Simulation summary

1. amorphous InGaZnO<sub>4</sub> with a low mass density of 4.75 g cm⁻³, O atom (bonded to 2 In and 1 Ga; to 2 In, 1 Ga and 1 Zn without the defect; 3.52 Å from the defect) at an O vacancy (charge +2; the missing O was bonded to 1 In and 3 Zn; nearest metals In at 2.0 Å, Zn at 2.0 Å, Zn at 2.3 Å, Zn at 3.1 Å and Zn at 3.2 Å): DFT (r2SCAN) (remark: not checked against measurements; a learned potential made the glass; without the cell's charged background, about 0.2 eV higher per unit of positive charge; with the core hole its sign may differ) initial-state chemical shift of the O 1s binding energy from its mean in the defect-free film -0.43 eV, initial-state O 1s core-level binding energy shift relative to the same atom in the defect-free structure -0.56 eV